{"formula": "V₃Mo₈", "sg": "C2/m, monoclinic", "case": "(1 0 0)-oriented surface, 9.4 Å film", "xc": "GGA-PBEsol", "specific surface energy [J/m2]": 3.39}
{"formula": "SrCuSeF", "sg": "P4/nmm, tetragonal", "case": "(1 0 0)-oriented surface, 4.0 Å film", "xc": "SevenNet-0 (machine-learned potential)", "specific surface energy [J/m2]": 0.40}
{"formula": "YPd₂ZnGa₂", "sg": "P-3m1, trigonal", "case": "(11-20)-oriented surface, 8.5 Å film", "xc": "PET-OMat-S (machine-learned potential)", "specific surface energy [J/m2]": 1.12}
{"formula": "Cu₂SiSeTe₂", "sg": "Cmc2₁, orthorhombic", "case": "(0 1 0)-oriented surface, 10.5 Å film", "xc": "BEEF-vdW", "remark": "doubtful: it includes the strain energy of another functional's geometry", "specific surface energy [J/m2]": 0.28}